Simulation summary

MgBi2O6 (C2/m) was studied in CHGNet 0.3.0+D3(BJ) (machine-learned potential), where its lowest optical phonon at the zone centre (negative if imaginary) equals 57.02 cm⁻¹.